Calculated properties

amorphous In-Ga-Zn oxide (In:Ga:Zn = 5:1:6), O atom (neighbours Zn at 2.02 Å (which has 4 O), Zn at 2.03 Å (4 O), In at 2.21 Å (6 O), In at 2.31 Å (5 O); 3.19 Å from the defect) at an O vacancy (charge +1; the missing O was bonded to 2 In and 2 Zn; nearest metals In at 2.0 Å, Zn at 2.0 Å, In at 2.5 Å, Zn at 2.7 Å and Zn at 3.1 Å); HSE06 on r2SCAN geometries (remark: not checked against measurements; a learned potential made the glass; it may ionize in a larger cell; this form is never the stable one in HSE06); one-third of the trace of the ¹⁷O hyperfine tensor: -63.3 MHz; smallest-magnitude ¹⁷O A-tensor principal component: -57.3 MHz; intermediate-magnitude principal component of the oxygen-17 hyperfine interaction: -57.5 MHz; ¹⁷O HFC tensor principal value of greatest magnitude: -75.1 MHz
amorphous Ga2O3, O atom (neighbours Ga at 1.85 Å (which has 4 O), Ga at 1.98 Å (5 O), Ga at 2.02 Å (4 O); 2.79 Å from the defect) at an O vacancy holding one H (charge 0; as H on metal; the missing O was bonded to 3 Ga; nearest metals Ga at 1.8 Å, Ga at 2.0 Å, Ga at 2.1 Å, Ga at 3.2 Å and Ga at 3.4 Å); LAK on r2SCAN geometries (remark: not checked against measurements; a learned potential made the glass; this form is never the stable one in HSE06); one-third of the trace of the ¹⁷O hyperfine tensor: -104 MHz; smallest-magnitude ¹⁷O A-tensor principal component: -77.0 MHz; intermediate-magnitude principal component of the oxygen-17 hyperfine interaction: -78.0 MHz; ¹⁷O HFC tensor principal value of greatest magnitude: -157 MHz
amorphous In-Zn mixed oxide with a molar In-to-Zn ratio of 2:1, O atom (neighbours Zn at 1.95 Å (which has 4 O), In at 2.15 Å (6 O), In at 2.22 Å (4 O), In at 2.23 Å (6 O); 3.39 Å from the defect) at an O vacancy (charge +1; the missing O was bonded to 4 In; nearest metals In at 2.0 Å, In at 2.3 Å, In at 2.4 Å, In at 2.8 Å and Zn at 3.7 Å); r²SCAN (remark: not checked against measurements; a learned potential made the glass; the structure isn't a minimum in HSE06; it may ionize in a larger cell; this form is never the stable one in HSE06); one-third of the trace of the ¹⁷O hyperfine tensor: -29.8 MHz; smallest-magnitude ¹⁷O A-tensor principal component: -22.4 MHz; intermediate-magnitude principal component of the oxygen-17 hyperfine interaction: -22.5 MHz; ¹⁷O HFC tensor principal value of greatest magnitude: -44.4 MHz
amorphous Ga-Zn mixed oxide with a molar Ga-to-Zn ratio of 5:1, O atom (neighbours Ga at 1.80 Å (which has 3 O), Ga at 1.82 Å (4 O), Zn at 2.08 Å (5 O); 3.03 Å from the defect) at an O vacancy (charge +1; the missing O was bonded to 2 Ga and 1 Zn; nearest metals Ga at 1.9 Å, Ga at 1.9 Å, Zn at 2.6 Å, Ga at 3.1 Å and Ga at 3.3 Å); LAK on r2SCAN geometries (remark: not checked against measurements; a learned potential made the glass; this form is never the stable one in HSE06); one-third of the trace of the ¹⁷O hyperfine tensor: -16.0 MHz; smallest-magnitude ¹⁷O A-tensor principal component: -3.4 MHz; intermediate-magnitude principal component of the oxygen-17 hyperfine interaction: -3.8 MHz; ¹⁷O HFC tensor principal value of greatest magnitude: -40.7 MHz
amorphous Ga-Zn oxide (Ga:Zn = 1:1), O atom (neighbours Ga at 1.80 Å (which has 4 O), Ga at 1.86 Å (4 O), Zn at 2.00 Å (4 O); 2.24 Å from the defect) at an O vacancy (charge +1; the missing O was bonded to 1 Ga and 2 Zn; nearest metals Zn at 1.6 Å, Zn at 2.0 Å, Ga at 2.8 Å, Ga at 3.2 Å and Ga at 3.4 Å); HSE06 on r2SCAN geometries (remark: not checked against measurements; a learned potential made the glass; this form is never the stable one in HSE06); one-third of the trace of the ¹⁷O hyperfine tensor: -52.7 MHz; smallest-magnitude ¹⁷O A-tensor principal component: -46.1 MHz; intermediate-magnitude principal component of the oxygen-17 hyperfine interaction: -46.1 MHz; ¹⁷O HFC tensor principal value of greatest magnitude: -65.9 MHz
amorphous InGaZnO4 quenched at 3 K/ps, O atom (neighbours Zn at 1.87 Å (which has 3 O), Ga at 1.94 Å (5 O), In at 2.16 Å (6 O), In at 2.56 Å (5 O); 2.57 Å from the defect) at an O vacancy (charge +1; the missing O was bonded to 2 In and 1 Zn; nearest metals Zn at 1.9 Å, In at 2.0 Å, In at 2.0 Å, Ga at 3.3 Å and Zn at 3.6 Å); HSE06 on r2SCAN geometries (remark: not checked against measurements; a learned potential made the glass; this form is never the stable one in HSE06); one-third of the trace of the ¹⁷O hyperfine tensor: -49.6 MHz; smallest-magnitude ¹⁷O A-tensor principal component: -40.5 MHz; intermediate-magnitude principal component of the oxygen-17 hyperfine interaction: -40.9 MHz; ¹⁷O HFC tensor principal value of greatest magnitude: -67.4 MHz
amorphous In-Ga mixed oxide with a molar In-to-Ga ratio of 1:5, O atom (neighbours Ga at 1.88 Å (which has 4 O), Ga at 2.00 Å (4 O), Ga at 2.01 Å (4 O); 1.76 Å from the defect) at an O vacancy holding one H (charge 0; as H on metal; the missing O was bonded to 3 Ga; nearest metals Ga at 1.7 Å, Ga at 1.9 Å, Ga at 2.2 Å, In at 3.1 Å and Ga at 3.4 Å); HSE06 on r2SCAN geometries (remark: not checked against measurements; a learned potential made the glass; this form is never the stable one in HSE06); one-third of the trace of the ¹⁷O hyperfine tensor: -105 MHz; smallest-magnitude ¹⁷O A-tensor principal component: -91.0 MHz; intermediate-magnitude principal component of the oxygen-17 hyperfine interaction: -92.0 MHz; ¹⁷O HFC tensor principal value of greatest magnitude: -131 MHz
amorphous In-Ga-Zn oxide (In:Ga:Zn = 3:2:1), O atom (neighbours Ga at 1.84 Å (which has 3 O), In at 2.05 Å (6 O), In at 2.28 Å (6 O); 3.01 Å from the defect) at an O vacancy (charge +1; the missing O was bonded to 2 In, 1 Ga and 1 Zn; nearest metals Ga at 2.0 Å, Zn at 2.5 Å, In at 2.7 Å, In at 3.1 Å and In at 3.6 Å); HSE06 on r2SCAN geometries (remark: not checked against measurements; a learned potential made the glass; it may ionize in a larger cell; this form is never the stable one in HSE06); one-third of the trace of the ¹⁷O hyperfine tensor: -62.1 MHz; smallest-magnitude ¹⁷O A-tensor principal component: -54.3 MHz; intermediate-magnitude principal component of the oxygen-17 hyperfine interaction: -54.6 MHz; ¹⁷O HFC tensor principal value of greatest magnitude: -77.3 MHz
a-In–Ga–Zn–O with cation ratio In:Ga:Zn = 3:1:1, O atom (neighbours Ga at 1.85 Å (which has 5 O), Zn at 2.06 Å (5 O), In at 2.11 Å (4 O), In at 2.20 Å (6 O); 3.52 Å from the defect) at an O vacancy holding one H (charge 0; as H on metal; the missing O was bonded to 3 In; nearest metals In at 2.0 Å, In at 2.1 Å, In at 2.1 Å, Ga at 3.5 Å and In at 3.8 Å); HSE06 on r2SCAN geometries (remark: not checked against measurements; a learned potential made the glass; it may ionize in a larger cell; this form is never the stable one in HSE06); one-third of the trace of the ¹⁷O hyperfine tensor: -108 MHz; smallest-magnitude ¹⁷O A-tensor principal component: -91.0 MHz; intermediate-magnitude principal component of the oxygen-17 hyperfine interaction: -92.0 MHz; ¹⁷O HFC tensor principal value of greatest magnitude: -140 MHz
amorphous In-Ga-Zn oxide (In:Ga:Zn = 1:1:2), O atom (neighbours Ga at 1.82 Å (which has 4 O), Zn at 1.89 Å (4 O), Zn at 1.92 Å (3 O); 2.69 Å from the defect) at interstitial H (charge 0; as H on metal; nearest metals Zn at 1.6 Å, Zn at 2.1 Å, Zn at 2.8 Å, Zn at 3.2 Å and In at 3.3 Å); HSE06 on r2SCAN geometries (remark: a learned potential made the glass; the structure isn't a minimum in HSE06; this form is never the stable one in HSE06); one-third of the trace of the ¹⁷O hyperfine tensor: -43.5 MHz; smallest-magnitude ¹⁷O A-tensor principal component: -31.2 MHz; intermediate-magnitude principal component of the oxygen-17 hyperfine interaction: -31.3 MHz; ¹⁷O HFC tensor principal value of greatest magnitude: -68.1 MHz
amorphous In-Zn mixed oxide with a molar In-to-Zn ratio of 1:3, O atom (neighbours Zn at 1.92 Å (which has 4 O), Zn at 2.02 Å (4 O), Zn at 2.04 Å (4 O), In at 2.16 Å (5 O); 2.46 Å from the defect) at interstitial H (charge 0; as H on metal; nearest metals Zn at 1.8 Å, Zn at 1.8 Å, Zn at 2.4 Å, Zn at 3.0 Å and Zn at 3.1 Å); LAK on r2SCAN geometries (remark: a learned potential made the glass; the structure isn't a minimum in HSE06; this form is never the stable one in HSE06); one-third of the trace of the ¹⁷O hyperfine tensor: -27.0 MHz; smallest-magnitude ¹⁷O A-tensor principal component: -10.5 MHz; intermediate-magnitude principal component of the oxygen-17 hyperfine interaction: -10.7 MHz; ¹⁷O HFC tensor principal value of greatest magnitude: -59.8 MHz
amorphous In-Zn mixed oxide with a molar In-to-Zn ratio of 1:1, O atom (neighbours Zn at 1.91 Å (which has 3 O), Zn at 1.95 Å (4 O), In at 2.12 Å (6 O); 2.74 Å from the defect) at interstitial H (charge 0; as H on metal; nearest metals Zn at 1.6 Å, Zn at 1.9 Å, In at 2.4 Å, Zn at 3.1 Å and Zn at 3.2 Å); r²SCAN (remark: a learned potential made the glass; the structure isn't a minimum in HSE06; this form is never the stable one in HSE06); one-third of the trace of the ¹⁷O hyperfine tensor: -20.3 MHz; smallest-magnitude ¹⁷O A-tensor principal component: -0.2 MHz; intermediate-magnitude principal component of the oxygen-17 hyperfine interaction: -0.6 MHz; ¹⁷O HFC tensor principal value of greatest magnitude: -60.3 MHz
amorphous In-Ga mixed oxide with a molar In-to-Ga ratio of 3:1, O atom (neighbours In at 2.06 Å (which has 6 O), In at 2.07 Å (6 O), In at 2.14 Å (4 O); 3.14 Å from the defect) at an O vacancy holding one H (charge 0; as H on metal; the missing O was bonded to 2 In and 1 Ga; nearest metals In at 2.0 Å, In at 2.1 Å, In at 3.4 Å, In at 3.5 Å and In at 3.7 Å); r²SCAN (remark: not checked against measurements; a learned potential made the glass; this form is never the stable one in HSE06); one-third of the trace of the ¹⁷O hyperfine tensor: -58.6 MHz; smallest-magnitude ¹⁷O A-tensor principal component: -43.3 MHz; intermediate-magnitude principal component of the oxygen-17 hyperfine interaction: -43.3 MHz; ¹⁷O HFC tensor principal value of greatest magnitude: -89.2 MHz
amorphous Ga-Zn mixed oxide with a molar Ga-to-Zn ratio of 2:1, O atom (neighbours Ga at 1.86 Å (which has 3 O), Ga at 1.88 Å (4 O), Ga at 1.89 Å (4 O); 5.42 Å from the defect) at an O vacancy holding one H (charge 0; as H on metal; the missing O was bonded to 2 Ga and 1 Zn; nearest metals Ga at 1.9 Å, Ga at 2.0 Å, Zn at 2.1 Å, Ga at 2.6 Å and Zn at 3.1 Å); LAK on r2SCAN geometries (remark: not checked against measurements; a learned potential made the glass; this form is never the stable one in HSE06); one-third of the trace of the ¹⁷O hyperfine tensor: -65.9 MHz; smallest-magnitude ¹⁷O A-tensor principal component: -56.9 MHz; intermediate-magnitude principal component of the oxygen-17 hyperfine interaction: -57.4 MHz; ¹⁷O HFC tensor principal value of greatest magnitude: -83.5 MHz
a-In–Ga–Zn–O with cation ratio In:Ga:Zn = 1:1:4, O atom (neighbours Ga at 1.93 Å (which has 3 O), Ga at 1.93 Å (4 O), Zn at 2.00 Å (5 O), Zn at 2.12 Å (4 O); 2.09 Å from the defect) at an O vacancy (charge +1; the missing O was bonded to 2 Ga and 1 Zn; nearest metals Ga at 1.6 Å, Zn at 1.8 Å, Ga at 2.0 Å, Ga at 3.3 Å and Ga at 3.4 Å); r²SCAN (remark: not checked against measurements; a learned potential made the glass; it may ionize in a larger cell; this form is never the stable one in HSE06); one-third of the trace of the ¹⁷O hyperfine tensor: -69.7 MHz; smallest-magnitude ¹⁷O A-tensor principal component: -63.4 MHz; intermediate-magnitude principal component of the oxygen-17 hyperfine interaction: -63.5 MHz; ¹⁷O HFC tensor principal value of greatest magnitude: -82.2 MHz
a-In–Ga–Zn–O with cation ratio In:Ga:Zn = 1:2:1, O atom (neighbours Ga at 2.02 Å (which has 5 O), Zn at 2.05 Å (4 O), In at 2.14 Å (6 O), Zn at 2.15 Å (5 O); 2.64 Å from the defect) at interstitial H (charge 0; as H on metal; nearest metals Zn at 1.8 Å, Ga at 2.2 Å, In at 3.2 Å, In at 3.3 Å and Ga at 3.3 Å); LAK on r2SCAN geometries (remark: a learned potential made the glass; the structure isn't a minimum in HSE06; this form is never the stable one in HSE06); one-third of the trace of the ¹⁷O hyperfine tensor: -17.2 MHz; smallest-magnitude ¹⁷O A-tensor principal component: -6.3 MHz; intermediate-magnitude principal component of the oxygen-17 hyperfine interaction: -6.4 MHz; ¹⁷O HFC tensor principal value of greatest magnitude: -38.9 MHz
amorphous In-Ga-Zn oxide (In:Ga:Zn = 1:3:2), O atom (neighbours Ga at 1.84 Å (which has 3 O), Zn at 1.94 Å (4 O), In at 2.07 Å (5 O); 2.95 Å from the defect) at an O vacancy holding one H (charge 0; as H on metal; the missing O was bonded to 3 Ga; nearest metals Ga at 1.8 Å, Ga at 1.8 Å, Ga at 2.0 Å, Ga at 3.5 Å and Zn at 3.5 Å); LAK on r2SCAN geometries (remark: not checked against measurements; a learned potential made the glass; it may ionize in a larger cell; this form is never the stable one in HSE06); one-third of the trace of the ¹⁷O hyperfine tensor: -51.1 MHz; smallest-magnitude ¹⁷O A-tensor principal component: -42.4 MHz; intermediate-magnitude principal component of the oxygen-17 hyperfine interaction: -42.8 MHz; ¹⁷O HFC tensor principal value of greatest magnitude: -68.1 MHz
amorphous In-Ga mixed oxide with a molar In-to-Ga ratio of 1:2, O atom (neighbours Ga at 1.84 Å (which has 3 O), Ga at 1.94 Å (5 O), Ga at 2.04 Å (5 O); 3.88 Å from the defect) at an O vacancy holding one H (charge 0; as H on metal; the missing O was bonded to 3 In and 1 Ga; nearest metals Ga at 1.8 Å, In at 2.2 Å, In at 2.4 Å, In at 2.8 Å and Ga at 3.0 Å); r²SCAN (remark: not checked against measurements; a learned potential made the glass; this form is never the stable one in HSE06); one-third of the trace of the ¹⁷O hyperfine tensor: -66.0 MHz; smallest-magnitude ¹⁷O A-tensor principal component: -49.0 MHz; intermediate-magnitude principal component of the oxygen-17 hyperfine interaction: -49.0 MHz; ¹⁷O HFC tensor principal value of greatest magnitude: -100 MHz
amorphous Ga-Zn mixed oxide with a molar Ga-to-Zn ratio of 1:5, O atom (neighbours Ga at 1.84 Å (which has 3 O), Zn at 1.95 Å (4 O), Zn at 1.96 Å (4 O); 2.88 Å from the defect) at an O vacancy (charge +1; the missing O was bonded to 1 Ga and 2 Zn; nearest metals Ga at 1.8 Å, Zn at 2.0 Å, Zn at 2.7 Å, Zn at 2.8 Å and Zn at 2.8 Å); LAK on r2SCAN geometries (remark: not checked against measurements; a learned potential made the glass; this form is never the stable one in HSE06); one-third of the trace of the ¹⁷O hyperfine tensor: -43.6 MHz; smallest-magnitude ¹⁷O A-tensor principal component: -31.0 MHz; intermediate-magnitude principal component of the oxygen-17 hyperfine interaction: -31.1 MHz; ¹⁷O HFC tensor principal value of greatest magnitude: -68.5 MHz
a-In–Ga–Zn–O with cation ratio In:Ga:Zn = 2:1:3, O atom (neighbours Ga at 1.93 Å (which has 5 O), Zn at 1.97 Å (4 O), Zn at 2.05 Å (4 O); 2.64 Å from the defect) at interstitial H (charge 0; as H on metal; nearest metals Zn at 1.7 Å, Zn at 1.7 Å, Zn at 2.6 Å, Zn at 2.8 Å and Zn at 3.1 Å); r²SCAN (remark: a learned potential made the glass; this form is never the stable one in HSE06); one-third of the trace of the ¹⁷O hyperfine tensor: -23.9 MHz; smallest-magnitude ¹⁷O A-tensor principal component: -3.5 MHz; intermediate-magnitude principal component of the oxygen-17 hyperfine interaction: -3.8 MHz; ¹⁷O HFC tensor principal value of greatest magnitude: -64.3 MHz
amorphous In-Zn oxide (In:Zn = 1:5), O atom (neighbours Zn at 1.96 Å (which has 4 O), Zn at 2.04 Å (4 O), Zn at 2.06 Å (4 O), In at 2.11 Å (4 O); 3.11 Å from the defect) at an O vacancy (charge +1; the missing O was bonded to 2 In and 2 Zn; nearest metals Zn at 2.0 Å, In at 2.3 Å, Zn at 2.5 Å, In at 2.9 Å and Zn at 3.3 Å); HSE06 on r2SCAN geometries (remark: not checked against measurements; a learned potential made the glass; it may ionize in a larger cell; this form is never the stable one in HSE06); one-third of the trace of the ¹⁷O hyperfine tensor: -73.2 MHz; smallest-magnitude ¹⁷O A-tensor principal component: -62.9 MHz; intermediate-magnitude principal component of the oxygen-17 hyperfine interaction: -63.0 MHz; ¹⁷O HFC tensor principal value of greatest magnitude: -93.6 MHz
amorphous In-Ga mixed oxide with a molar In-to-Ga ratio of 2:1, O atom (neighbours In at 2.07 Å (which has 6 O), In at 2.20 Å (6 O), In at 2.24 Å (6 O), In at 2.42 Å (5 O); 2.53 Å from the defect) at an O vacancy (charge +1; the missing O was bonded to 2 In and 1 Ga; nearest metals Ga at 1.9 Å, In at 2.0 Å, In at 2.7 Å, In at 3.3 Å and In at 3.5 Å); r²SCAN (remark: not checked against measurements; a learned potential made the glass; it may ionize in a larger cell; this form is never the stable one in HSE06); one-third of the trace of the ¹⁷O hyperfine tensor: -56.6 MHz; smallest-magnitude ¹⁷O A-tensor principal component: -47.8 MHz; intermediate-magnitude principal component of the oxygen-17 hyperfine interaction: -48.1 MHz; ¹⁷O HFC tensor principal value of greatest magnitude: -74.0 MHz
a-In–Ga–Zn–O with cation ratio In:Ga:Zn = 2:1:2, O atom (neighbours Ga at 1.95 Å (which has 5 O), Zn at 2.08 Å (4 O), In at 2.15 Å (4 O), In at 2.46 Å (6 O); 2.68 Å from the defect) at an O vacancy (charge +1; the missing O was bonded to 1 In, 1 Ga and 1 Zn; nearest metals Ga at 1.7 Å, Zn at 2.0 Å, In at 2.1 Å, In at 3.3 Å and Zn at 3.4 Å); LAK on r2SCAN geometries (remark: not checked against measurements; a learned potential made the glass; the structure isn't a minimum in HSE06; this form is never the stable one in HSE06); one-third of the trace of the ¹⁷O hyperfine tensor: -56.0 MHz; smallest-magnitude ¹⁷O A-tensor principal component: -40.8 MHz; intermediate-magnitude principal component of the oxygen-17 hyperfine interaction: -41.3 MHz; ¹⁷O HFC tensor principal value of greatest magnitude: -85.9 MHz
amorphous In-Ga-Zn oxide (In:Ga:Zn = 2:1:1), O atom (neighbours Zn at 1.99 Å (which has 4 O), In at 2.13 Å (4 O), In at 2.26 Å (6 O), In at 2.38 Å (5 O); 2.69 Å from the defect) at interstitial H (charge 0; as H on metal; nearest metals In at 1.9 Å, Ga at 2.5 Å, In at 3.0 Å, Zn at 3.2 Å and In at 3.3 Å); LAK on r2SCAN geometries (remark: a learned potential made the glass; the structure isn't a minimum in HSE06; this form is never the stable one in HSE06); one-third of the trace of the ¹⁷O hyperfine tensor: -26.1 MHz; smallest-magnitude ¹⁷O A-tensor principal component: -0.8 MHz; intermediate-magnitude principal component of the oxygen-17 hyperfine interaction: -0.9 MHz; ¹⁷O HFC tensor principal value of greatest magnitude: -76.6 MHz